{"compound": "hexagonal Pd₃Hf (0001)", "space_group": "P6₃/mmc, No. 194", "method": "learned potential, on a structure that it relaxed and DFT didn't", "C adsorption energy from a machine-learned potential (geometry optimized with that potential, not DFT) [eV]": 3.83, "adsorption energy of CH₃ predicted by a machine-learned interatomic potential on its own optimized structure, with no DFT optimization [eV]": 0.51, "MLIP adsorption energy of C relative to that of CH₃ (MLIP-relaxed structure, no DFT relaxation) [eV]": 3.31}